VWSi [Pnma] was studied in r²SCAN, where its net magnetization equals 0.00 μ_B/atom. Mn2GeAs [P-6m2, no. 187] was studied in r²SCAN, where its net magnetization equals 1.66 μ_B/atom. BaPa2O6 [Pnma, no. 62] was studied in r2SCANh, where its net magnetization equals 0.00 μ_B/atom. Within r2SCAN+U, CuCoO2 delafossite is found to have a net magnetization of 0.00 μ_B/atom. PbBiO2I [Cmcm, no. 63] was studied in optB86b-vdW, where its net magnetization equals 0.00 μ_B/atom. TaCo3Si2 [P6/mmm, no. 191] was studied in GGA-PBE, where its net magnetization equals 0.00 μ_B/atom. BPH2F6 [P1, no. 1] was studied in r2SCAN+D4, where its net magnetization equals 0.00 μ_B/atom. Zr3Be5Zn [P-62m, no. 189] was studied in GGA-PBEsol, where its net magnetization equals 0.00 μ_B/atom. Na6Ni3Sn7O20 [P-1, no. 2] was studied in r2SCAN+U (remark: the magnetic order is undecided), where its net magnetization equals 0.06 μ_B/atom. Within r2SCAN+rVV10, Ba2As [P-3m1, no. 164] is found to have a net magnetization of 0.00 μ_B/atom. LaRuSi [P4/nmm, no. 129] was studied in r²SCAN, where its net magnetization equals 0.00 μ_B/atom. Within GGA-PBE, Ta9W2B8 [Immm] is found to have a net magnetization of 0.00 μ_B/atom. Cs3TaS4 [Cmc2_1, no. 36] was studied in r2SCAN+rVV10, where its net magnetization equals 0.00 μ_B/atom. Na2MgSnSe4 [P2/m] was studied in r2SCAN+rVV10, where its net magnetization equals 0.00 μ_B/atom. Within GGA-PBE, Mg2(BH4)3H [R32, no. 155] is found to have a net magnetization of 0.00 μ_B/atom. (PSBr3)2(Br2) [P-1, no. 2] was studied in r2SCAN+D4, where its net magnetization equals 0.00 μ_B/atom. Within r2SCAN+U+rVV10, β-Ni(OH)2 is found to have a net magnetization of 0.00 μ_B/atom. AsSeI [P2_1/c, no. 14] was studied in r2SCAN+D4, where its net magnetization equals 0.00 μ_B/atom. LiCaAl(OH)6 [P1, no. 1] was studied in r2SCAN+rVV10, where its net magnetization equals 0.00 μ_B/atom. Rb2Mn5S6 [Cm, no. 8] was studied in r²SCAN, where its net magnetization equals 0.00 μ_B/atom. Gd2Mg3Tl3 [Fmmm, no. 69] was studied in r²SCAN, where its net magnetization equals 0.00 μ_B/atom. TlVCl3 [P6_3/mmc, no. 194] was studied in r2SCAN+rVV10, where its net magnetization equals 0.00 μ_B/atom. Cs2CdI4 [Fd-3m] was studied in r2SCAN+rVV10, where its net magnetization equals 0.00 μ_B/atom. Within r2SCAN+D4, LuI3 [R-3] is found to have a net magnetization of 0.00 μ_B/atom. CrBe2 [P6_3/mmc, no. 194] was studied in r²SCAN, where its net magnetization equals 0.00 μ_B/atom. double perovskite LiLa2SbO6 was studied in GGA-PBE, where its net magnetization equals 0.00 μ_B/atom. Li2Sc3Pd3 [P4mm, no. 99] was studied in GGA-PBE, where its net magnetization equals 0.00 μ_B/atom. LiMnCl3 [P1, no. 1] was studied in r²SCAN, where its net magnetization equals 0.50 μ_B/atom. CoAlSi [I4/mmm, no. 139] was studied in r²SCAN, where its net magnetization equals 0.00 μ_B/atom. FeO(OH) [P1, no. 1] was studied in r²SCAN, where its net magnetization equals 0.00 μ_B/atom. CuTe2I [P2_1/c, no. 14] was studied in r2SCAN+rVV10, where its net magnetization equals 0.00 μ_B/atom. Within r2SCAN+rVV10, KBaSb [Pnma, no. 62] is found to have a net magnetization of 0.00 μ_B/atom.